When Cd on Si's site in 3C-SiC in F-43m (charge +1, 3 unpaired electrons, no free-carrier scattering, 1e20 defects/cm³, 300 K, relaxation-time approximation) is calculated with HSE06 (partly with r2SCAN force constants) + T-matrix and Boltzmann transport (remark: the same calculation in r2SCAN missed its lab check on dopants that give free carriers; the defect's scattering is probably a little low; leaves out scattering by the defect's spin or reorientation; may not be converged in the phonon mesh; from a small supercell, whose images affect the defect strongly), the phonon frequency at 50% cumulative lattice thermal conductivity is 2.8 THz and the phonon MFP at 50% thermal conductivity accumulation is 300 nm.

When interstitial hydrogen in cubic diamond (C) (charge -1, no free-carrier scattering, 1e20 defects/cm³, 300 K, relaxation-time approximation) is calculated with HSE06 (partly with r2SCAN force constants) + T-matrix and Boltzmann transport (remark: the same calculation in r2SCAN missed its lab check on dopants that give free carriers; from a small supercell, whose images affect the defect strongly), the phonon frequency at 50% cumulative lattice thermal conductivity is 7.4 THz and the phonon MFP at 50% thermal conductivity accumulation is 1100 nm.

We ran r2SCAN + T-matrix and Boltzmann transport on substitutional chromium on the aluminum site in AlN (aluminum nitride) (charge +1, 2 unpaired electrons, no free-carrier scattering, 1e20 defects/cm³, 300 K, relaxation-time approximation) (remark: this method missed its lab check on dopants that give free carriers; the defect's scattering is probably a little low; leaves out scattering by the defect's spin or reorientation) and found that its phonon frequency at 50% cumulative lattice thermal conductivity is 3.7 THz and its phonon MFP at 50% thermal conductivity accumulation is 520 nm.

When substitutional nickel on the aluminum site in α-Al2O3 (charge -1, 2 unpaired electrons, no free-carrier scattering, 1e20 defects/cm³, 300 K, relaxation-time approximation) is calculated with HSE06 (partly with r2SCAN force constants) + T-matrix and Boltzmann transport (remark: the same calculation in r2SCAN missed its lab check on dopants that give free carriers; the defect's scattering is probably a little low; leaves out scattering by the defect's spin or reorientation), the phonon frequency at 50% cumulative lattice thermal conductivity is 4.4 THz and the phonon MFP at 50% thermal conductivity accumulation is 55 nm.